compound & space group & system & method & remark & result \\
\hline
β-Ga2O3 & C2/m & F on O's site next to Fe on Ga's site, charge 0, spin 2, on the O site with 3 Ga at a mean 1.91 Å and the Ga site with 6 O at a mean 2.00 Å, about C1 symmetry, nucleus: Fe with 5 O at 1.98 to 2.19 Å and 1 F at 2.26 Å, part of the defect and with the most spin & DD-PBE0 on HSE06 geometries & - & N↑ − N↓ in the atom's Voronoi cell 3.705 electrons \\
Ge(111) covered by 1 ML H (one per top Ge atom) & - & etch step (*Ge)GeH2F + H(g) → *Ge• + GeH3F(g) (H• breaking the last Ge-Ge back bond), surface unit cell of 1.25 nm² & RPBE//r2SCAN+rVV10 & r2SCAN+rVV10 missed its lab check on barriers; semilocal DFT tends to lower or remove radicals' barriers & activation energy from the adsorbed state 0.13 eV; TS energy relative to separated reactants 0.17 eV; reverse activation energy from the adsorbed products 1.45 eV; maximum energy climb along the path through desorption, from any state to a later one 0.17 eV \\
an O vacancy holding one H in amorphous In-Ga-Sn-Zn oxide (In:Ga:Sn:Zn = 2:1:1:2) & - & - & r²SCAN & a learned potential made the glass; not checked against measurements & lowest single-hop barrier, standard deviation over sites (q = +1, H moves among the metals) 0.62 eV \\
step Mo(C6H6)(CO)3* → Mo(cyclo[CCHCHCHCHCH])(CO)3* + H* on Mo(110) at a NH precoverage of 9.1 × 10¹⁴ cm⁻² & - & 1.75 nm² surface supercell & r2SCAN+rVV10//rev-vdW-DF2 & the same calculation in rev-vdW-DF2 missed its lab check on clean surfaces' barriers; the layer rearranges into a lower form than its reference; the barrier may be too high, as the path starts above the reactants' lowest state; counts from the reactant's rearranged layer; the top may be too high, as its layer is in a higher form than the reactant's & transition-state energy relative to the adsorbed reactant 1.67 eV \\
bare Al(111) & - & ordered monolayer of the thiol C18H38S (R-SH → RS* + ½ H2, R = octadecyl), 4.15 molecules per nm², 2 per cell & BEEF-vdW on rev-vdW-DF2 geometries & not checked against measurements & bare-substrate work function 4.27 eV \\
adlayer of PtCp on Pt(111) & - & 1.69 nm² surface supercell & rev-vdW-DF2 & at best metastable in rev-vdW-DF2; a forced packing, past saturation & work function at a coverage of 5.9 per nm² 4.65 eV; q_Bader per adsorbate (average, 5.9 nm⁻²) 0.03 e \\
O vacancy with added N near the amorphous SiO2/amorphous InGaZnO4 interface & - & 0.3 Å from interface 1 on the amorphous SiO2 side & r²SCAN & one site in one model; a nearby site is lower; a lower state of another sort isn't counted; the passivant doesn't stay bonded at the defect; includes a wider rearrangement of the stack; an unsure charge correction; its depth differs with its charge; not checked against measurements & detachment energy of nitrogen as a free atom when the Fermi level lies at the valence band edge of amorphous InGaZnO4 6.03 eV; dissociation energy for release of a free N atom, EF at midgap of a-InGaZnO4 3.76 eV \\
threefold-coordinated Si with two C and one N neighbours and an unpaired dangling bond, near the nitrided SiO2/4H-SiC(11-20) interface & - & 0.6 Å into the 4H-SiC from interface 1, total charge 0, reaction: Si• + H2O → Si-OH + H & RPBE & one path at one site in one model; the bonds that change differ from those named; not checked against measurements & reverse barrier 0.61 eV \\
gaseous RhS2 & - & name: rhodium disulfide & G0W0@ωB97X-D3(BJ)//ωB97X-D3(BJ) & not checked against measurements; a ground state's spin is unsure; a species has a lower, rearranged form & binding energy of occupied level 7, counted from the highest, with levels of like energy grouped 10.4 eV; binding energy of occupied level 8, counted from the highest, with levels of like energy grouped 10.9 eV; binding energy of occupied level 9, counted from the highest, with levels of like energy grouped 11.5 eV; binding energy of occupied level 10, counted from the highest, with levels of like energy grouped 12.1 eV; binding energy of occupied level 11, counted from the highest, with levels of like energy grouped 12.2 eV; binding energy of occupied level 12, counted from the highest, with levels of like energy grouped 12.5 eV \\
the reaction Ir(C2H4)2(Cp)* → Ir(cyclo[CCHCHCHCH])(C2H4)2* + H* on Ir(111) precovered with 1.2 (Cp) per nm² & - & 1.61 nm² cell & rev-vdW-DF2 & this method missed its lab check on clean surfaces' barriers; any barrier to entering the layer is left out & apparent activation barrier, referenced to the gas-phase reactant -0.58 eV \\
adsorbed SiH3CH3 splitting into adsorbed CH3 and adsorbed SiH3 on the Si-terminated (10-12) facet of NbSi2, precovered with 7.8 CH3O nm⁻² & - & 1.53 nm² surface supercell & r2SCAN+rVV10//rev-vdW-DF2 & the same calculation in rev-vdW-DF2 missed its lab check on clean surfaces' barriers; the surface itself rearranges; the layer rearranges into a higher form than its reference, and a lower one may exist; the clean surface was searched harder than the layer; only an estimate, as no saddle converged; it binds differently on the clean surface & TS energy shift, covered minus clean surface, gas-referenced 1.73 eV \\
boron nitride & F-43m & undissociated screw dislocation with interstitial H at its core,, 1/2⟨110⟩ Burgers vector, ⟨110⟩ line direction, most stable core configuration found, defect spacing 10.2 Å along the line & r²SCAN & - & dNN(H), bulk, q = +1 1.00 angstrom; Löwdin charge of H in the bulk, charge state +1 0.30 e \\